Fe2ZrGa2 (I4/mmm) by DFT-PBEsol → net spin moment 0.81 μB per atom
Pb2CdSnTe4 (I4/mmm) by DFT-PBEsol → heat of formation -0.31 eV/atom
BaAuSn intermetallic (#194) by DFT (r2SCAN) (remark: doubtful: it includes the strain energy of another functional's geometry) → E − E(P6̄m2) 5.28 meV per atom
Cd1 Li2 S2 Se2 Si1 (#9) by DFT (r2SCAN) → hole effective mass (harmonic mean over directions) 0.904 m0
tin zinc oxide (SnZn₄O₅) (#71) by DFT (r2SCAN) → cell volume per atom 11.1 Å3/atom
scandium lanthanum aluminum oxide (ScLaAl₂O₆) (#164) by SevenNet-l3i5+D3(BJ) (machine-learned potential) → lowest zone-center optical phonon frequency (negative if imaginary) 106.2 1/cm
lutetium niobium oxide (LuNbO₄) (#141) by SevenNet-l3i5+D3(BJ) (machine-learned potential) → bulk modulus B 135 GPa
C1 Sn1 Ti2 (#40) by MACE-MPA-0 (machine-learned potential) → heat of formation 0.26 eV/atom
Ba2 Cl2 P1 Tl1 (#187), (0001)-plane biaxial strain: +1.5% by HSE06@PBE → calculated smallest direct gap 1.189 eV
Bi2 O1 Sr5 Te1 (#123) by DSH → calculated bandgap energy 1.43 eV
HfZrMo4O16 (C2/m), +2% uniaxial strain along [100] by DFT-PBEsol → longest Zr bond length in the first coordination shell 2.087 Å
HgPb4S5 (R-3m) by r2SCAN+rVV10 → calculated bandgap energy 0.80 eV